Relaxed structures from a DFT study of these cases:
- dicarbonyl(cyclopentadienyl)(ethyl)ruthenium adsorbed on wurtzite CoO(0001) with 5.7 bridging OH per nm² (a model of cobalt's native oxide)
- the reaction O-H* + RuCpEt(CO)2 → O-RuEt(CO)2* + CpH (RuCpEt(CO)2 = dicarbonyl(cyclopentadienyl)(ethyl)ruthenium) on wurtzite CoO(0001) with 5.7 bridging OH per nm² (a model of cobalt's native oxide)
- the reaction RuCpEt(CO)2 → C9H9O2Ru* + H* (by C-H scission; RuCpEt(CO)2 = dicarbonyl(cyclopentadienyl)(ethyl)ruthenium) on wurtzite CoO(0001) with 5.7 bridging OH per nm² (a model of cobalt's native oxide)
- the reaction O-H* + RuCpEt(CO)2 → O-Ru(C5H5)(CO)2* + C2H6 (RuCpEt(CO)2 = dicarbonyl(cyclopentadienyl)(ethyl)ruthenium) on wurtzite CoO(0001) with 5.7 bridging OH per nm² (a model of cobalt's native oxide)
- the reaction RuCpEt(CO)2 → Ru(C5H5)Et(CO)* + CO (RuCpEt(CO)2 = dicarbonyl(cyclopentadienyl)(ethyl)ruthenium) on wurtzite CoO(0001) with 5.7 bridging OH per nm² (a model of cobalt's native oxide)
- the reaction RuCpEt(CO)2 → Ru(C5H5)(CO)2* + Et* (RuCpEt(CO)2 = dicarbonyl(cyclopentadienyl)(ethyl)ruthenium) on wurtzite CoO(0001) with 5.7 bridging OH per nm² (a model of cobalt's native oxide)

They can include metastable forms and reference structures, such as a clean host or a free molecule. Learned potentials proposed many of the starting structures, and made any amorphous part.

A slab (C8Co48H26O57Ru), relaxed in r2SCAN+rVV10 with the first 40 atoms held:
140
Lattice="12.7368 0 0 -6.3684 11.0304 0 0 0 30" pbc="T T F"
H 1.754 0.906 6.001
H 8.122 0.905 6.001
H 0.161 3.662 6
H 6.529 3.664 6.001
H -1.429 6.42 6.001
H 4.937 6.42 6.001
H -3.023 9.176 6.001
H 3.343 9.178 6.001
O 1.616 0.842 6.953
O 7.983 0.842 6.953
O 4.662 0.851 7.036
O 11.029 0.853 7.035
O 0.023 3.598 6.952
O 3.07 3.609 7.035
O 6.391 3.6 6.953
O 9.437 3.61 7.036
O -1.568 6.356 6.953
O 1.477 6.366 7.036
O 4.799 6.357 6.953
O 7.845 6.368 7.035
O -3.161 9.113 6.953
O -0.115 9.124 7.035
O 3.206 9.114 6.953
O 6.253 9.126 7.036
Co -0.131 1.685 7.573
Co 6.238 1.686 7.574
Co -1.722 4.443 7.574
Co 4.645 4.444 7.574
Co -3.314 7.199 7.574
Co 3.053 7.201 7.574
Co -4.906 9.958 7.574
Co 1.46 9.959 7.574
Co 3.228 1.888 7.74
Co 9.595 1.89 7.74
Co 1.635 4.645 7.739
Co 8.002 4.647 7.74
Co 0.044 7.403 7.741
Co 6.411 7.405 7.74
Co -1.55 10.16 7.74
Co 4.818 10.162 7.739
O -0.048 1.849 9.514
O 6.371 1.78 9.527
O -1.654 4.589 9.526
O 4.739 4.561 9.496
O 3.128 7.31 9.503
O -3.24 7.353 9.517
O -4.82 10.125 9.515
O 1.548 10.124 9.536
O 3.228 1.836 9.693
O 9.539 1.878 9.722
O 1.603 4.61 9.697
O 7.982 4.649 9.702
O 0.037 7.375 9.704
O 6.388 7.405 9.697
O -1.552 10.106 9.699
O 4.785 10.153 9.693
Co 1.559 0.946 10.139
Co 6.35 3.648 10.078
Co -1.624 6.448 10.12
Co 4.749 6.414 10.078
Co -3.218 9.203 10.129
Co 3.145 9.163 10.081
Co -0.043 3.688 10.167
Co 7.943 0.895 10.281
Co 4.81 0.916 10.387
Co 11.146 0.972 10.368
Co 3.192 3.684 10.365
Co 9.546 3.722 10.416
Co 1.602 6.44 10.424
Co 7.959 6.484 10.404
Co 0.025 9.204 10.428
Co 6.376 9.247 10.374
O 6.331 3.526 11.981
O 4.792 6.247 11.975
O -1.654 6.42 12.039
O 3.201 8.951 11.98
O -3.234 9.153 12.05
O 1.53 0.886 12.057
O -0.099 3.624 12.086
O 8.039 0.814 12.256
O 3.161 3.643 12.316
O 4.789 0.875 12.358
O 11.126 0.957 12.354
O 9.466 3.752 12.426
O 1.599 6.409 12.396
O 7.892 6.507 12.405
O 0.063 9.201 12.409
O 6.339 9.26 12.374
Co 6.422 1.783 12.785
Co 4.815 4.494 12.759
Co -1.575 4.66 12.776
Co 3.31 7.208 12.812
Co -3.153 7.386 12.766
Co 1.785 9.982 12.845
Co 4.612 10.081 12.803
Co -4.722 10.152 12.765
Co 0.056 1.861 12.864
Co 7.717 4.598 12.921
Co 6.166 7.358 12.866
Co 3.077 1.771 13.012
Co 9.507 1.878 13.007
Co 1.452 4.511 13.037
Co -0.11 7.297 13.043
Co -1.695 10.037 13.034
O 1.531 2.674 14.118
O -0.212 5.436 14.098
O -1.771 8.17 14.093
O -3.347 10.914 14.098
O 6.091 4.91 14.233
O 4.702 7.485 14.241
O 3.245 10.088 14.247
O 7.342 2.667 14.322
H 6.806 3.421 14.658
H 5.846 5.69 14.75
H 4.532 8.284 14.756
H 3.188 10.882 14.794
O -1.178 2.391 14.927
H 9.207 4.6 14.935
C 10.388 2.22 15.042
H 1.297 2.636 15.049
H -0.353 5.368 15.046
H -1.877 8.141 15.047
H -3.49 10.911 15.047
Ru 8.724 2.099 15.768
C 8.962 4.224 15.939
H 1.241 10.263 15.999
H 7.968 4.61 16.187
C 7.86 0.096 16.595
H 5.952 1.232 16.702
H -1.758 4.286 16.747
C 9.993 4.721 16.933
H -2.64 5.812 16.883
C 6.984 1.13 17.007
H 3.672 10.84 17.015
C 9.153 0.416 17.121
C 7.697 2.067 17.791
C 9.057 1.629 17.874
H 9.72 4.476 17.963
H 7.292 2.966 18.229
H 9.845 2.088 18.449

A slab (C9Co48H26O58Ru), relaxed in r2SCAN+rVV10 with the first 40 atoms held:
142
Lattice="12.7368 0 0 -6.3684 11.0304 0 0 0 30" pbc="T T F"
H 1.754 0.906 6.001
H 8.122 0.905 6.001
H 0.161 3.662 6
H 6.529 3.664 6.001
H -1.429 6.42 6.001
H 4.937 6.42 6.001
H -3.023 9.176 6.001
H 3.343 9.178 6.001
O 1.616 0.842 6.953
O 7.983 0.842 6.953
O 4.662 0.851 7.036
O 11.029 0.853 7.035
O 0.023 3.598 6.952
O 3.07 3.609 7.035
O 6.391 3.6 6.953
O 9.437 3.61 7.036
O -1.568 6.356 6.953
O 1.477 6.366 7.036
O 4.799 6.357 6.953
O 7.845 6.368 7.035
O -3.161 9.113 6.953
O -0.115 9.124 7.035
O 3.206 9.114 6.953
O 6.253 9.126 7.036
Co -0.131 1.685 7.573
Co 6.238 1.686 7.574
Co -1.722 4.443 7.574
Co 4.645 4.444 7.574
Co -3.314 7.199 7.574
Co 3.053 7.201 7.574
Co -4.906 9.958 7.574
Co 1.46 9.959 7.574
Co 3.228 1.888 7.74
Co 9.595 1.89 7.74
Co 1.635 4.645 7.739
Co 8.002 4.647 7.74
Co 0.044 7.403 7.741
Co 6.411 7.405 7.74
Co -1.55 10.16 7.74
Co 4.818 10.162 7.739
O -0.05 1.849 9.517
O 6.345 1.784 9.512
O 4.752 4.544 9.51
O -1.648 4.602 9.52
O 3.159 7.303 9.512
O -3.232 7.361 9.519
O -4.825 10.119 9.517
O 1.573 10.059 9.512
O 3.235 1.838 9.7
O 9.556 1.904 9.705
O 1.633 4.599 9.7
O 7.965 4.66 9.706
O 0.048 7.356 9.703
O 6.375 7.418 9.703
O -1.54 10.114 9.702
O 4.78 10.174 9.703
Co 1.564 0.942 10.125
Co 7.948 0.872 10.124
Co 6.354 3.63 10.116
Co -0.034 3.7 10.137
Co 4.762 6.39 10.116
Co -1.619 6.454 10.133
Co 3.172 9.145 10.131
Co -3.21 9.215 10.126
Co 4.809 0.916 10.418
Co 11.139 0.988 10.389
Co 3.211 3.674 10.403
Co 9.544 3.745 10.403
Co 1.624 6.432 10.417
Co 7.956 6.503 10.393
Co 0.036 9.19 10.416
Co 6.363 9.262 10.39
O 8.022 0.676 12.032
O 1.539 0.891 12.045
O 6.421 3.434 12.024
O 4.842 6.192 12.02
O 3.253 8.947 12.038
O -3.233 9.179 12.047
O -0.069 3.66 12.058
O -1.64 6.411 12.054
O 4.823 0.892 12.394
O 11.084 1.033 12.393
O 3.212 3.641 12.373
O 9.475 3.796 12.412
O 1.643 6.407 12.39
O 7.898 6.556 12.401
O 0.055 9.166 12.388
O 6.307 9.308 12.399
Co 6.535 1.679 12.826
Co 0.052 1.89 12.768
Co 4.917 4.428 12.807
Co -1.555 4.65 12.787
Co 3.357 7.189 12.831
Co -3.13 7.413 12.758
Co 1.765 9.953 12.835
Co -4.728 10.161 12.769
Co 9.362 1.875 12.865
Co 7.737 4.642 12.862
Co 6.175 7.398 12.857
Co 4.588 10.157 12.872
Co 3.086 1.763 13.033
Co 1.492 4.524 13.035
Co -0.086 7.282 13.035
Co -1.677 10.041 13.037
O 1.435 2.652 14.094
O -0.16 5.417 14.11
O -1.752 8.182 14.093
O -3.355 10.923 14.098
O 7.919 1.984 14.263
O 6.262 4.738 14.261
O 4.751 7.457 14.263
O 3.155 10.248 14.26
H 6.085 5.567 14.725
H 9.405 0 14.81
H 7.8 2.802 14.76
H 4.61 8.227 14.826
H 1.258 2.635 15.038
H 8.591 4.967 14.96
H -1.879 8.165 15.045
H -3.481 10.926 15.05
H -0.225 5.44 15.069
H -2.578 5.749 15.138
H 8.372 7.46 15.262
O 11.284 2.401 15.426
C 9.229 5.513 15.663
C 10.651 3.095 16.1
C 8.538 6.786 16.116
H 7.56 6.594 16.561
H 6.669 4.22 16.699
H 7.739 1.783 16.763
H -3.606 7.336 16.855
Ru 9.603 4.095 17.245
C 7.909 2.56 17.495
C 7.333 3.853 17.469
C -1.698 5.182 17.645
O -0.798 5.875 17.848
C 8.76 2.471 18.643
C 7.833 4.582 18.588
H 9.337 1.609 18.939
H 7.572 5.593 18.86
C 8.711 3.717 19.312
H 9.25 3.974 20.211
